Q: What does HSE06 ΔSCF on r²SCAN+rVV10 geometries give for a surface O atom (bonded to Si, and to Si of the adsorbate; accepting an H bond from O; 1.1 Å below the adsorbate-free surface's top heavy atom) beside reacted SiCl2 (inserted into a surface Si-O bond) on amorphous SiO2 surface at a coverage of 4.1 OH per nm² (coverage 0.69 per nm²) (remark: its lab check passed, but had no case like this; one small patch, and a learned potential made the glass; the surface is metastable, as it has a lower form; other products may be lower)?
A: The E_B(O 1s) (adsorbate-free surface E_vac = 0, calibrated to one experimental line) is 538.32 eV and the oxygen 1s core-electron binding energy shift (ΔCEBE) from the same level in the substrate is 0.15 eV.